Simulation summary

Formula	Space group	System	Functional	Remark	Result
H diffusion into the Si-terminated TaSi2(10-12) surface	-	1.0 H/nm², most stable surface site → most stable subsurface site within the top 2.15 Å	RPBE on rescaled rev-vdW-DF2 geometries	not checked against measurements	overall barrier (without zero-point energy) 1.03 eV
a-SiO2 (4.1 OH/nm²)	-	tetrakis(dimethylamido)molybdenum adsorbed on a full inhibitor layer of (dimethylamino)trimethylsilane (bound by SiMe3(NMe2) + H* → SiC3H9* + C2H7N; 2.8 per nm²), at a gas pressure of 10 Pa, in a 1.45 nm² simulation cell	transition-state theory on ωB97M-V//r2SCAN+rVV10	not checked against measurements; one patch of a glass that a learned potential made; the slab has a lower form; with estimated vibrations	log10 of the equilibrium fractional coverage by the intact molecule, ignoring reactions (250 °C) -9.6
adsorbed CHC on the Al-terminated (001) surface of θ-CuAl2	-	slab cell with a surface area of 1.46 nm²	rev-vdW-DF2	not checked against measurements; the surface itself rearranges; the thin slab's top layer has slid	mean formation energy per adsorbate (5.5 per nm², against CH4(g) and H2(g)) 3.30 eV
the reaction CCHCHCHC* → CHCHC* + CHC* on Al-terminated Al3Ta(110)	-	-	optB88-vdW//rev-vdW-DF2	the same calculation in rev-vdW-DF2 missed its lab check	activation barrier from the adsorbed reactant 1.54 eV
vacuum-separated ZrO2 (100) slab containing 6 cation planes and constructed from the non-centrosymmetric orthorhombic structure (space group Pca2_1)	-	2 Y_Zr (top cation layer) + 1 V_O per 1×2 cell, cell area 51 Å², clean slab, polar axis ∥ [001]	one-shot HSE06 on r2SCAN+rVV10 orbitals and geometries	not checked against measurements; the doped film is only metastable; the k-mesh can miss a band edge	ionisation energy (face near the dopants) 7.42 eV; ionisation energy (far face) 8.34 eV; electron affinity (face near the dopants) 2.20 eV; electron affinity (far face) 3.12 eV; calculated band gap (counting any surface states) 5.22 eV
Ba-doped SrTiO3 perovskite (5 Ba replacing Sr per 8 f.u.)	-	one quasi-random cell, stress-free, space group Cm, pseudocubic axes a ≤ b ≤ c, single domain at 0 K and fixed strain	LDA	the same calculation in r2SCAN+rVV10 missed its lab check; seems to include a switch that may be irreversible; the cell is polar, so this may be a frozen ferroelectric's response; omits the quantum motion that keeps real SrTiO3 non-polar	permittivity between fields of ±1 MV/cm (along a) 243; polarization induced by 1 MV/cm (along a, in the stiffer sense) 9.29 μC/cm²; energy density stored at 1 MV/cm (along a, in the stiffer sense) 3.85 J/cm³; polarization induced by 1 MV/cm (along a, in the softer sense) 33.54 μC/cm²; energy density stored at 1 MV/cm (along a, in the softer sense) 4.10 J/cm³
amorphous In-Ga-Zn oxide (In:Ga:Zn = 2:2:1)	-	In atom (bonded to 5 O; to 6 O without the defect; 3.27 Å from the defect) at interstitial H (charge +1; as a hydroxyl; nearest metals In at 2.5 Å, In at 2.7 Å, In at 2.7 Å, In at 2.7 Å and Zn at 2.7 Å)	LAK on r2SCAN geometries	such values missed their lab check, which had only other elements; a learned potential made the glass; includes a lasting rearrangement of the glass	quadrupole coupling C_Q of ¹¹⁵In -319 MHz
reaction Cl2* → 2 Cl* on Si-terminated C49-TiSi2(021) (axes a < c < b)	-	-	r2SCAN+rVV10//rev-vdW-DF2	the same calculation in rev-vdW-DF2 missed its lab check; no saddle, as the path falls straight to the products; a reactant or product has no intact minimum	energy of the proposed path's top relative to the gas-phase reactant -0.98 eV
the aqueous cleavage of the Si-H bond of Si(SiH3)3-H (a cluster model of silicon) by water	-	3 further explicit waters, in pure water, an alternative to the lowest path found, direct path with no adduct	r2SCAN-D4/SMD//B3LYP-D4	this method missed its lab check	Gibbs energy barrier at 25 °C (largest rise from the reactants or any minimum reached first) 132.9 kJ/mol
H-passivated GaN(000-1)	-	reaction Ga(CH3)3(g) + H* → Ga(CH3)2* + CH4(g) (exchange with a surface group; the molecule's C atom bonds to the surface group's H atom, and the rest of the molecule stays on the surface) at a surface N atom, H on 3 of every 4 surface atoms, 1.05 nm² slab cell	r2SCAN+rVV10	-	Bader charge of the reacting N atom at the transition state -1.60 e; Bader charge of the reacting H atom at the transition state 0.34 e; Bader charge of the reacting Ga atom at the transition state 1.43 e; Bader charge of the reacting C atom at the transition state -0.39 e
the reaction C2H5* → CH3* + CH2* on Al/Co-terminated CoAl(110)	-	-	harmonic transition-state theory on rev-vdW-DF2	this method missed its lab check on barriers	log10 of the forward rate constant in s⁻¹ (200 °C) 1.3; log10 of the forward rate constant in s⁻¹ (300 °C) 3.4; log10 of the forward rate constant in s⁻¹ (400 °C) 4.8; log10 of the backward rate constant in s⁻¹ (300 °C, per site at unit coverages) 1.9
Al2O3	-	primary O recoil, corundum structure, PKA coordinated by 4 Al, 190-atom supercell, T = 0 K, recoil away from a neighbor about 3° off that bond axis, 45° from the direction to a bonded neighbor, 60° from the c axis, impact parameter 1.0 Å with the O atom 4.5 Å ahead, single trajectory at a PKA energy of 35.7 eV	PBEsol on r2SCAN geometries	not checked against measurements	potential energy over the perfect crystal's (at the trajectory's highest frame) 24.12 eV
amorphous InGaZnO4 (cooled at 270 K/ps)	-	O atom (bonded to 1 In, 1 Ga and 1 Zn; 3.70 Å from the defect) at interstitial H (charge -1; as a hydroxyl; nearest metals Zn at 2.4 Å, Zn at 2.5 Å, In at 2.7 Å, In at 2.8 Å and Ga at 3.2 Å)	LAK on r2SCAN geometries	such values missed their lab check; a learned potential made the glass; metals trap two of the electrons, and in HSE06 such forms are almost never as stable as charge +1	quadrupole coupling C_Q of ¹⁷O 4.24 MHz
non-crystalline In–Ga–Zn oxide with [In]:[Ga]:[Zn] = 2:1:2	-	In atom (with a share of the trapped electrons; neighbours O at 2.08, 2.12, 2.25 and 2.31 Å; nearest metal In at 2.93 Å; 2.76 Å from the defect) at interstitial H (charge -1; as a hydroxyl; nearest metals Zn at 2.4 Å, Ga at 2.5 Å, Ga at 2.6 Å, In at 2.8 Å and Ga at 2.8 Å)	r2SCAN	a learned potential made the glass; the structure isn't a minimum in HSE06; it may ionize in a larger cell; metals trap two of the electrons, and in HSE06 such forms are almost never as stable as charge +1; includes a lasting rearrangement of the glass	gain of s electrons in the atom's sphere (relative to the same atom without the defect) 0.11
(110) twin boundary in B20 CoSi	-	-	r2SCAN	not checked against measurements	work of cleaving the perfect crystal on the boundary's planes 4.12 J/m²
InN	-	Cr_In, using elemental reference phases for the atomic chemical potentials	r2SCAN with HSE06 band edges	an unsure finite-size correction; not checked against measurements	formation energy with Fermi level in mid gap -1.84 eV; most stable charge with Fermi level in mid gap 3 e
N vacancy near the Si3N4/polar-Al0.25Ga0.75N interfaces	-	3.4 Å into the amorphous Si3N4 from interface 1, the metal face, (0001), of Al0.25Ga0.75N against Si3N4, total charge +2, reaction: H in the N vacancy → the vacancy + H on a nearby anion	r2SCAN + harmonic transition-state theory	one path at one site in one model; only H's modes are counted; no tunnelling; not checked against measurements	kinetic isotope effect on the forward rate, hydrogen over deuterium (at 125 °C) 1.9; kinetic isotope effect on the forward rate, hydrogen over deuterium (at 400 °C) 1.6; kinetic isotope effect on the reverse rate, hydrogen over deuterium (at 125 °C) 5.3; kinetic isotope effect on the reverse rate, hydrogen over deuterium (at 400 °C) 2.7
Ba-doped SrTiO3 perovskite (3 Ba replacing Sr per 4 f.u.)	-	lowest arrangement found, (001) film at -2% biaxial strain, space group P4mm	HSE06 on r2SCAN+rVV10 geometries	not checked against measurements; for one orientation of the dopants	calculated band gap 3.40 eV
hexagonal ZnO (P63mc) with Sr substituting for 2.78% of the Zn atoms (1.2×10²¹ cm⁻³)	-	periodic neutral impurities, r2SCAN lattice of the undoped host, spin-orbit coupling neglected	r2SCAN	not checked against measurements	number of free carriers per dopant in the host's bands 0.00
Sn:HfO2, tetragonal P42/nmc, 3.12% cation-site substitution with 1.56% O-site vacancies that are not charge-compensated	-	fully relaxed, single Hf31SnO63 SQS	r2SCAN+rVV10	-	mean Bader charge of Sn 1.44 e; mean Bader charge of Hf 2.73 e; mean Bader charge of O -1.37 e
gaseous SbHEt	-	name: ethylhydridoantimony	ωB97M-V//ωB97X-D3(BJ)	not checked against measurements	adiabatic electron affinity 1.13 eV
bare Ru(0001)	-	reaction H2 → H* + H*, 1.01 nm² cell	rev-vdW-DF2//r2SCAN+rVV10	r2SCAN+rVV10 missed its lab check on barriers; the adsorbed molecule has a nearly broken bond	activation barrier (from the adsorbed state) 0.03 eV
the gas-phase reaction N2 → 2 N	-	-	a collision-limit estimate on PBE0-D3(BJ) with Lindemann falloff	not checked against measurements	log10 of an upper bound on the rate constant in s⁻¹ (300 °C, in 100 Pa of N2) -78.0
non-crystalline In–Ga–Zn oxide with [In]:[Ga]:[Zn] = 3:2:1	-	In atom (bonded to 5 O; 2.62 Å from the defect) at an O vacancy (charge +2; the missing O was bonded to 2 In and 1 Ga; nearest metals In at 2.2 Å, Ga at 2.3 Å, In at 2.6 Å, In at 3.0 Å and Ga at 3.4 Å)	HSE06 on r2SCAN geometries	such values missed their lab check, which had only other elements; a learned potential made the glass	quadrupole coupling C_Q of ¹¹⁵In -545 MHz
single Co adatom on the Cu(111) surface whose outermost layer is one-quarter Si	-	-	RPBE	not checked against measurements; the added element's arrangement is assumed	hopping diffusion barrier in the easiest direction 0.540 eV; barrier for exchange with a surface atom 0.733 eV
atomic Cl adsorbed on Si-terminated TiSi(210) (axes b < c < a)	-	-	RPBE//rev-vdW-DF2	the same calculation in rev-vdW-DF2 missed its lab check	adsorption energy (negative if bound) -3.31 eV; formation energy (against HCl(g) and H2(g)) -1.11 eV
Pd2Al3	P-3m1	V_Pd	PBEsol + defect scattering theory	not checked against measurements	residual resistivity in the dilute limit (averaged over directions) 7.44 μΩ cm per at.%
heavily nitrogen-doped 3C-SiC (F-43m, doping concentration 1.5×10²¹ cm⁻³, 3.12% C-site substitution)	-	periodic neutral impurities, r2SCAN lattice of the undoped host, spin-orbit coupling neglected	r2SCAN	not checked against measurements	shift on doping of the lowest level into which the conduction band edge splits -0.178 eV; spectral weight of the lowest level into which the conduction band edge splits 33 %; shift on doping of the second-lowest level into which the conduction band edge splits -0.011 eV; spectral weight of the second-lowest level into which the conduction band edge splits 67 %
gas-phase dissociative ionization e⁻ + HfEtCl → HfEt + Cl⁺ + 2 e⁻	-	-	B2GP-PLYP-D3(BJ)//ωB97X-D3(BJ)	not checked against measurements; the spin-orbit correction may lower a closed shell slightly too much	thermochemical threshold energy at 0 K 18.19 eV
FeSi-type RuSi	P213	Cl on Si's site, with the pure elements as reservoirs	HSE06	an unsure finite-size correction; not checked against measurements	formation energy with Fermi level in mid gap 4.87 eV; most stable charge with Fermi level in mid gap 1 e; formation energy with Fermi level at valence band top (charge +1) 4.50 eV; formation energy with Fermi level at valence band top (charge 0) 4.96 eV
2×1 reconstruction of the clean Si(001) surface	-	reaction SiHCl(g) → SiHCl* (addition to dangling bonds; the Si atom bridges the two sites) at the two atoms of one dimer (bare Ge and bare Ge), in-plane supercell area 2.36 nm²	rev-vdW-DF2//r2SCAN+rVV10	not checked against measurements	reaction energy (from the separated reactants to the product) -2.29 eV
a-TiO2 (4.1 OH/nm²)	-	reaction O-H* + Ru(tmm)(CO)3 → O-Ru(CO)3(tmm·H)* (Ru(tmm)(CO)3 = tricarbonyl(trimethylenemethane)ruthenium), at a gas pressure of 10 Pa, in a 1.46 nm² simulation cell	transition-state theory on HSE06-D3(BJ)//r2SCAN+rVV10	r2SCAN+rVV10 missed its lab check on sticking probabilities; one patch of a glass that a learned potential made	Arrhenius activation energy of the reaction from the adsorbed state (250 °C) 1.21 eV; log10 of the rate constant of the reaction from the adsorbed state in s⁻¹ (250 °C) 0.7; log10 of the reverse rate constant in s⁻¹ (250 °C) -0.7; log10 of the forward rate per site in s⁻¹, ignoring the reverse reaction (250 °C) -3.5